Computed values

crystal; case; theory; remark; result
hydrogen loss from adsorbed HCOOH (HCOOH* → COOH* + H*) on the Ru(0001) slab carrying 1.9 preadsorbed C5H4Me groups per nm²; surface cell area 1.59 nm²; optB88-vdW//rev-vdW-DF2; "the same calculation in rev-vdW-DF2 missed its lab check on clean surfaces' barriers; any barrier to entering the layer is left out"; apparent activation barrier, referenced to the gas-phase reactant -0.53 eV
gas-phase protonolysis TS for SiCl₂(OH)₂ + H₂O → SiCl(OH)₃ + HCl; singlet pathway; ωB97X-D3(BJ); -; "imag. freq. (abs. value) 153 cm⁻¹; sum of Hirshfeld charges on the atoms of the first reactant -0.29 e"